DFT results

compound	system	method	remark	mean initial-state Zn 2p binding energy shift of 2 atoms at 2.6 Å from the defect centre, relative to the pristine crystal [eV]	initial-state ΔBE(Zn 2p) vs. defect-free crystal (single atom at r = 2.7 Å from defect center) [eV]	initial-state ΔBE(Zn 2p) vs. defect-free crystal (single atom at r = 3.2 Å from defect center) [eV]
B4 ZnO	tin–vacancy defect pair (SnZn–VO), defect charge of +2	r²SCAN	such values missed their lab check, which had only other elements	1.81	1.73	0.98